Formula  Space group  Case  Theory  Remark  Orbital magnetoresistance with the field perpendicular to the current (three-axis average, field × mean free path = 100 T nm) [%]  Orbital magnetoresistance with the field perpendicular to the current (three-axis average, field × mean free path = 1000 T nm) [%]  Orbital Δρ_∥/ρ_0 averaged over three axes at Bℓ = 100 T·nm [%]  Orbital Δρ_∥/ρ_0 averaged over three axes at Bℓ = 1000 T·nm [%]
Rh4La3Ge4  Immm, #71  r²SCAN geometry, a < b < c setting  LAK + Boltzmann transport with a constant mean free path  not checked against measurements  2.3  60  0.46  9.1